First-principles data

the aqueous cleavage of the B-O bond of BF2-OSi(OH)3 (a cluster model of borosilicate glass) by HO2⁻ (keeping its O-O bond), 3 further explicit waters, etchant at 1 mol/L, associative path by PBE0-D3(BJ)/SMD//B3LYP-D4 (remark: this method missed its lab check; the change with temperature is unreliable; rough, as its top isn't a saddle) → base-10 logarithm of the per-bond Eyring rate in s⁻¹ at 80 °C and an etchant concentration of 1 mol L⁻¹ -2.9
Si–Si bond breaking by F⁻ attack on Si(OH)₃-SiH₂F in water (cluster model for Si), with 3 extra explicit water molecules and 1 M etchant, via an associative route by r²SCAN-D4/SMD//B3LYP-D4 (remark: this method missed its lab check; the change with temperature is unreliable) → base-10 logarithm of the per-bond Eyring rate in s⁻¹ at 80 °C and an etchant concentration of 1 mol L⁻¹ 3.9
Ge–Si scission in SiGe by F⁻(aq) with NH₄⁺(aq) (cluster model: Ge(SiH₃)₃-SiH₃), 3 extra explicit H2O, [preassociated etchant] = 1 M, direct route, no adduct by PBE0-D3(BJ)/SMD//B3LYP-D4 (remark: this method missed its lab check; the change with temperature is unreliable; a lower path may exist; ωB97M-V's barriers for Ge and SiGe are far above those from measured etch rates) → per-bond log10 TST rate (rate in s⁻¹) for 1 M preassociated etchant at T = 80 °C -17.9
HF₂⁻-mediated Ti–O bond scission in the TiO₂ model cluster Ti(OH)₃-OTi(OH)₃ in water, explicit solvation by 2 further H2O, 1 mol dm⁻³ etchant, mechanism in which the metal first coordinates the new ligand by ωB97M-V/C-PCM//B3LYP-D4 (remark: this method missed its lab check; the change with temperature is unreliable; the metal has fewer neighbors than in many solids, so may react far more easily than its film; the metal may hold too few waters; ωB97M-V's barriers on metals are below measured ones; forms with a further bridge, which can be much lower, were left out) → base-10 logarithm of the per-bond Eyring rate in s⁻¹ at 80 °C and an etchant concentration of 1 mol L⁻¹ 6.1